Within LAK with a full core hole on r²SCAN geometries, an O atom (neighbours Ga at 1.90 Å (which has 5 O), Ga at 2.04 Å (5 O), In at 2.12 Å (6 O), In at 2.30 Å (6 O)) in amorphous InGaZnO4 (cooled at 270 K/ps) (defect-free, quenched sample 7, 1 eV broadening, energy scale calibrated to ZnO's measured peak) (remark: not checked against measurements; a learned potential made the glass) is found to have a peak cross-section of the O K-edge absorption (1st of 2 peaks) of 1.10 Mb and a peak cross-section of the O K-edge absorption (2nd of 2 peaks) of 0.73 Mb.